First-principles data

AlN, point defect Fe_Al, defect charge +1, spin magnetic moment 4 μB | HSE06 (remark: one k-point may split these falsely by several percent) | on-site force constant of Fe along the softest direction: 17.6 eV/Å² | intermediate principal on-site spring constant k_mid of iron: 21.9 eV/Å² | maximum principal value of the onsite force-constant tensor Φii of the iron atom: 22.0 eV/Å²
monoclinic Ga2O3, point defect Fe_Ga, octahedral Ga site, charge +2, 3 unpaired electrons | PBEsol (remark: sensitive to a small gap between the defect's levels) | on-site force constant of Fe along the softest direction: 25.5 eV/Å² | intermediate principal on-site spring constant k_mid of iron: 27.9 eV/Å² | maximum principal value of the onsite force-constant tensor Φii of the iron atom: 30.7 eV/Å²
AlAs, point defect Fe_Al, charge state 0, 5 unpaired spins | r2SCAN | direction-independent on-site spring constant k of iron: 8.9 eV/Å²
cubic diamond (C), point defect Fe_C, neutral charge state | r2SCAN | direction-independent on-site spring constant k of iron: 46.1 eV/Å²
ZnInGaO4 (space group R3m), Fe on Zn's site, ordered model, charge +1, 5 unpaired electrons | HSE06 (remark: its small supercell probably lowers the symmetry) | on-site force constant of Fe along the softest direction: 16.9 eV/Å² | intermediate principal on-site spring constant k_mid of iron: 20.3 eV/Å² | maximum principal value of the onsite force-constant tensor Φii of the iron atom: 20.3 eV/Å²
3C-SiC (space group #216), point defect Fe_i, charge state 0, 2 unpaired spins | HSE06 (remark: from a small supercell, whose images affect the defect strongly) | on-site force constant of Fe along the softest direction: 18.3 eV/Å² | intermediate principal on-site spring constant k_mid of iron: 23.0 eV/Å² | maximum principal value of the onsite force-constant tensor Φii of the iron atom: 23.0 eV/Å²
Si, point defect Fe_i, charge state 0, 2 unpaired spins | HSE06 (remark: from a small supercell, whose images affect the defect strongly) | direction-independent on-site spring constant k of iron: 5.5 eV/Å²
Ge, point defect Fe_i, defect charge +1, spin magnetic moment 3 μB | HSE06 (remark: rough, as its electronic state depends on the k-points; rough, as an atom is too loosely held to be harmonic) | on-site force constant of Fe along the softest direction: 2.7 eV/Å² | intermediate principal on-site spring constant k_mid of iron: 2.9 eV/Å² | maximum principal value of the onsite force-constant tensor Φii of the iron atom: 6.0 eV/Å²
cubic BAs (space group F-43m), interstitial Fe, neutral, 2 unpaired electrons | PBEsol (remark: from a small supercell, whose images affect the defect strongly) | direction-independent on-site spring constant k of iron: 10.0 eV/Å²
α-Al2O3, point defect Fe_Al, charge state 0, 5 unpaired spins | PBEsol | on-site force constant of Fe along the softest direction: 15.3 eV/Å² | intermediate principal on-site spring constant k_mid of iron: 20.5 eV/Å² | maximum principal value of the onsite force-constant tensor Φii of the iron atom: 20.5 eV/Å²
ZnO, point defect Fe_Zn, defect charge +1, spin magnetic moment 5 μB | PBEsol | on-site force constant of Fe along the softest direction: 17.3 eV/Å² | intermediate principal on-site spring constant k_mid of iron: 18.1 eV/Å² | maximum principal value of the onsite force-constant tensor Φii of the iron atom: 18.1 eV/Å²
bixbyite In2O3 (space group Ia-3), interstitial Fe, charge +2, 4 unpaired electrons | HSE06 (remark: rough, as an atom is too loosely held to be harmonic; rough, as it relaxed to another structure than r2SCAN's; that move may be an artifact of one k-point) | on-site force constant of Fe along the softest direction: 9.7 eV/Å² | intermediate principal on-site spring constant k_mid of iron: 9.7 eV/Å² | maximum principal value of the onsite force-constant tensor Φii of the iron atom: 10.0 eV/Å²